Calculated properties

compound & symmetry & system & theory & remark & result \\
\hline
hexagonal GaN & - & missing gallium atom neighboring aluminum on the gallium site, charge -3, C1 symmetry, local vibrational mode: the 2nd highest of 5 found about its light atoms, mostly of atoms other than the defect's Al & r2SCAN & may lie within the host's longitudinal optical band & isotopic shift in harmonic frequency on replacing ¹⁴N with ¹⁵N at a site 1.79 Å from the defect's Al -15.3 1/cm \\
zinc-blende GaAs & F-43m & Si on As's site next to a vacancy of As, charge +2, Cs symmetry, local vibrational mode: the highest of 3, mainly a stretch of Ga-Si & r2SCAN & - & isotopic shift Δν in the harmonic approximation (³⁰Si relative to ²⁸Si at the Si atom of the defect) -11.2 1/cm \\